Computed values

hybrid DFT (HSE06) run on ScAl7N8 (space group Cm), Bi on Sc's site, an ordered alloy (remark: a charge may not be stable) finished: lowest stable charge = -2 e
hybrid DFT (HSE06) run on Ga3AlP4 (space group No. 215), interstitial nitrogen (N_i), an ordered alloy (remark: a lower state may be missing; this method missed its lab check) finished: lowest stable charge = -1 e
hybrid DFT (HSE06) run on MgZn3Se4 (space group No. 215), antimony-for-selenium substitution (Sb_Se), an ordered alloy (remark: a further charge may be stable; not checked against measurements) finished: lowest stable charge = -1 e
DD-RSH-CAM run on ZrSiO4 (space group No. 141), rhenium-for-silicon substitution (Re_Si) (remark: a further charge may be stable; the carriers may be the host's own; a charge may not be stable) finished: lowest stable charge = -5 e
hybrid DFT (HSE06) run on rock-salt PbS, germanium-for-sulfur substitution (Ge_S) (remark: a lower state may be missing; a further charge may be stable; this method missed its lab check) finished: lowest stable charge = -2 e
r2SCAN with HSE06 band edges run on hafnon (HfSiO4), interstitial nickel (Ni_i) (remark: a lower state may be missing; a further charge may be stable; the carriers may be the host's own; a charge may not be stable) finished: lowest stable charge = -4 e
r2SCAN with HSE06 band edges run on HfZrO4 (space group P-1), interstitial Mn, an ordered alloy (remark: a lower state may be missing; a charge may not be stable; the carriers may be the host's own) finished: lowest stable charge = -2 e
r2SCAN with HSE06 band edges run on MgZn7Se8 (space group No. 216), phosphorus-for-zinc substitution (P_Zn), an ordered alloy, on the 24g site with 4 Se neighbours at a mean 2.46 Å finished: lowest stable charge = -1 e
r2SCAN with HSE06 band edges run on B20 RuSi, interstitial manganese (Mn_i) (remark: a lower state may be missing; a further charge may be stable; this method missed its lab check) finished: lowest stable charge = -1 e
DD-RSH-CAM run on luzonite Ga3AlAs4, antimony-for-gallium substitution (Sb_Ga), an ordered alloy (remark: a charge may not be stable) finished: lowest stable charge = -1 e
DD-RSH-CAM run on alpha-MoTe2, platinum-for-molybdenum substitution (Pt_Mo) (remark: a charge may not be stable) finished: lowest stable charge = -2 e